Simulation summary

| crystal | system | theory | remark | bond length d(O-N) [Å] | harmonic wavenumber of the highest localised defect vibration (host immobilised) [cm⁻¹] | net Bader charge of that oxygen atom [e] | net Bader charge of that nitrogen atom [e] |
|---|---|---|---|---|---|---|---|
| nitrogen substituting for oxygen in amorphous InGaZnO4 | charge +1, as N bonded to an O, with O bonded to Zn at 1.99 Å, In at 2.04 Å, and N bonded to Ga at 1.91 Å, Zn at 2.12 Å, In at 2.23 Å | r2SCAN | a learned potential made the glass | 1.509 | 817 | -0.86 | -0.91 |